{"compound": "TiVO4", "space_group": "Cmmm", "system": "(100) surface, 6.4 Å film", "method": "r²SCAN", "remark": "doubtful: it includes the strain energy of another functional's geometry", "γ_surf [J/m²]": 0.30}
{"compound": "WSTe", "space_group": "Cm, No. 8", "system": "freestanding sheet, number of layers: 2", "method": "PBE+D3(BJ)", "remark": "doubtful", "VBM depth below vacuum [eV]": 4.27}
{"compound": "MgTa2O6", "space_group": "P42/mnm", "system": "(001) surface, 4.6 Å film", "method": "LDA", "VBM depth below vacuum [eV]": 7.49}
{"compound": "In2PSb", "space_group": "R-3m, No. 166", "system": "(11-20)-oriented surface, 4.0 Å thick", "method": "PBE", "work function φ [eV]": 4.66}
{"compound": "SnPb3O4", "space_group": "I4mm, No. 107", "system": "freestanding sheet, number of layers: 2", "method": "rev-vdW-DF2", "remark": "doubtful", "VBM depth below vacuum [eV]": 3.74}
{"compound": "CuAl3", "space_group": "P4/mmm", "system": "(110) surface, 3.9 Å film", "method": "PBEsol", "work function φ [eV]": 4.49}
{"compound": "Zr2Ti3", "space_group": "Cm, No. 8", "system": "Ta substitutional on Ti (TaTi) (site 2 of 6), 1 in every 18 substituted", "method": "PBEsol", "ΔE_sub [eV]": 0.24}
{"compound": "WMoTe4", "space_group": "P-3m1, No. 164", "system": "Bi substitutional on Te (BiTe) (site 4 of 4), with 12.5% bismuth", "method": "rev-vdW-DF2", "unit cell dimension a [Å]": 3.503, "lattice constant c [Å]": 28.71, "⟨d_NN⟩ (dopant site, 3-fold coordination) [Å]": 2.963, "volumetric strain based on volume per atom [%]": 0.077}
{"compound": "FeB-type YNi", "system": "(010)-oriented surface, 6.1 Å thick", "method": "revPBE", "DOS near E_F (about ±0.2 eV) [states/eV per atom]": 0.673}
{"compound": "WO2", "space_group": "P6_3/mmc, No. 194", "experiment": "WO2 (P21/c): density 11 g/cm³", "method": "PBE+D3(BJ)", "unit cell dimension a [Å]": 2.831, "lattice constant c [Å]": 10.04, "density ρ [g/cc]": 10.29, "mean nearest-neighbor separation [Å]": 2.051, "average nearest-neighbor distance around W (CN = 6) [Å]": 2.051}
{"compound": "RuIr6", "space_group": "C2/m, No. 12", "system": "(100)-oriented surface, 8.5 Å thick", "method": "PBE", "computed energy gap [eV]": 0.00}
{"compound": "In2GaAl2As5", "space_group": "Cm", "system": "neutral As-on-Al antisite (site 1 of 2), 30-atom cell", "method": "PBEsol", "avg. 1NN radial relaxation around the defect (+ outward, − inward) [Å]": 0.115, "largest atomic shift in the host crystal [Å]": 0.152}